Calculations on a cubic GaSb (110)/tetragonal CuAlTe2 (110) stack with r2SCAN+rVV10 with HSE06 band edges yield an Ev(GaSb) - Ev(CuAlTe2) of 0.76 eV and an Ec(GaSb) - Ec(CuAlTe2) of -0.74 eV.